lateral In diffusion within the coincidence-lattice interface of Rh(111) on Ti-terminated TiN(111), 16:13 surface unit cells, twist angle 13.9°, in-plane strain in TiN of -0.4% and -0.4%
functional: DFT (r2SCAN)
remark: this method missed its lab check; an idealized interface; metastable, as the host can rebuild around the defect
relative stability of the In_Rh–V_Rh pair (energy above the most stable In state there): 1.23 eV